M06-SX run on Pd6Si (P4/mmm), at a pressure of 4 GPa finished: computed energy band gap = 0.00 eV
MACE-MPA-0 (machine-learned potential) run on CeCu2BiO2Se2 (P4mm) finished: softest optical mode frequency at q = 0 (negative if unstable) = 45.64 cm-1
EAM (force field) run on Co4MoTi3 (R-3m) finished: mean atomic volume = 14.0 Å3/atom
PET-OMat-S (machine-learned potential) run on Ni2Ge3 (C2/c) finished: polycrystalline shear modulus in the Voigt-Reuss-Hill approximation = 31.36 GPa, Young's modulus (Voigt–Reuss–Hill average) = 85.39 GPa, Poisson's ratio (Hill) = 0.361, longitudinal sound speed in the polycrystalline material = 4.526 km/s, polycrystalline shear wave velocity = 2.109 km/s, Debye characteristic temperature from elastic data = 281.8 K
r2SCAN run on In3Pd2 (P-3m1), under biaxial strain of -1.2% in the (0001) plane finished: DOS near EF (about ±0.2 eV) = 0.261 states/eV per atom, mean in-plane stress σ∥ (positive = tensile) = -2.455 GPa
PBEsol run on Mn2BaF6 (P-31m), spin spiral, turn angle 120° finished: average nearest-neighbour interatomic distance = 2.164 angstrom
SOGGA run on Ti5In3 (P63/mcm) finished: heat of formation = -0.11 eV atom⁻¹
PBEsol run on Hf2NbIn (Cmcm) (remark: without LO-TO splitting) finished: highest Γ-point phonon frequency = 188 cm-1
SG4 run on Cs3K3Sb2 (R-3m), on the lattice of Cs3K3As2 finished: computed energy band gap = 0.00 eV
HISS+SOC run on InNiAuAg (P3m1) finished: computed energy band gap = 0.00 eV
PBEsol+DMFT run on Au5Cr3 (Cmmm), under biaxial strain of +3% in the (001) plane (remark: not the ground state) finished: highest long-lived on-site d-electron moment in the paramagnetic (PM) phase = 4.464 μB, max. instantaneous d moment = 4.530 μB
r2SCAN+D3(BJ) run on C2H2N4O12 (P21/c), under biaxial strain of +1.2% in the (010) plane finished: computed energy band gap = 4.56 eV
PET-OMat-S (machine-learned potential) run on GaPt5As (P4/mmm) (remark: without LO-TO splitting) finished: highest Γ-point phonon frequency = 233 cm-1
r2SCAN run on PdPt7 (Fm-3m), under biaxial strain of +0.75% in the (001) plane finished: DOS near EF (about ±0.2 eV) = 1.839 states/eV per atom, total energy per atom referenced to zero strain = 1.208 meV atom⁻¹, mean in-plane stress σ∥ (positive = tensile) = 1.597 GPa
MACE-MPA-0 (machine-learned potential) run on Be3Cd2Se5 (I-4m2) finished: polycrystalline shear modulus in the Voigt-Reuss-Hill approximation = 26.95 GPa, Young's modulus (Voigt–Reuss–Hill average) = 70.42 GPa, C11 = 101.0 GPa, C12 = 25.17 GPa, C13 = 49.25 GPa, C33 = 101.3 GPa
HSE06 run on NiIr2 (P-3m1) (remark: doubtful: it includes the strain energy of another functional's geometry) finished: heat of formation = 0.08 eV atom⁻¹
PBEsol+DMFT run on Mn2S3 (R-3c) finished: highest long-lived on-site d-electron moment in the paramagnetic (PM) phase = 2.148 μB, max. instantaneous d moment = 2.703 μB
MACE-MPA-0 (machine-learned potential) run on Ga4BP5 (I-4m2) finished: bulk elastic modulus = 86 GPa
HSE03 run on Co2CrGaO6 (R3), +1.6% biaxial strain in the (0001) plane finished: computed energy band gap = 2.53 eV
r2SCAN run on NiAs-type TiSe (P63/mmc) (remark: without LO-TO splitting) finished: highest Γ-point phonon frequency = 265 cm-1
MACE-MPA-0 (machine-learned potential) run on PtSiS (Pca21) (remark: without LO-TO splitting) finished: highest Γ-point phonon frequency = 359 cm-1
r2SCAN run on Au3VO4 (I-42m) finished: mean atomic volume = 15.4 Å3/atom
PBEsol run on AgNi2VS4 (P-42m), +2% biaxial strain in the (001) plane, other dimensions held finished: spin polarization near EF = -45.89 %, maximum local spin moment = 0.499 μB, magnetocrystalline anisotropy per atom (positive favours an easy axis over an easy plane) = 0.017 meV atom⁻¹, magnetocrystalline anisotropy energy density (positive for an easy axis) = 0.135 MJ/m³, orbital magnetic moment of the most magnetic element = 0.058 μB, total energy per atom referenced to zero strain = 5.539 meV atom⁻¹
vdW-DF-cx run on C24H16F4I2N2 (P-1) finished: direction-averaged hole mass mh (harmonic mean) = 3.648 mₑ
PBEsol+DMFT run on Hf2VSSe5 (Cm) finished: computed energy band gap = 0.00 eV
HSE06 run on Ti2Mg2SrO7 (P1) finished: mean atomic volume = 11.1 Å3/atom
PET-MAD-S 1.6+D3(BJ) (machine-learned potential) run on LaSrAsSe (P21/m) finished: energy relative to the R3m ordering = -1.247 meV atom⁻¹
r2SCAN run on In3PtLaMg (Pmma), -4.5% biaxial strain parallel to (001), zero out-of-plane strain finished: DOS near EF (about ±0.4 eV) = 0.308 states/eV per atom, total energy per atom referenced to zero strain = 64.56 meV atom⁻¹, mean in-plane stress σ∥ (positive = tensile) = -11.06 GPa
PET-OMat-S (machine-learned potential) run on Ru8Al (I4/mmm) finished: mean atomic volume = 14.1 Å3/atom
TASK run on SnZrHf4N8 (Amm2), uniaxial [010] strain of +1.2% finished: computed minimum direct energy gap = 1.237 eV
r2SCAN run on ScY3O6 (R3) (remark: doubtful) finished: direction-averaged hole mass mh (harmonic mean) = 2.533 mₑ
r2SCAN+rVV10 run on WTiSeS3, sheet finished: heat of formation = -0.97 eV atom⁻¹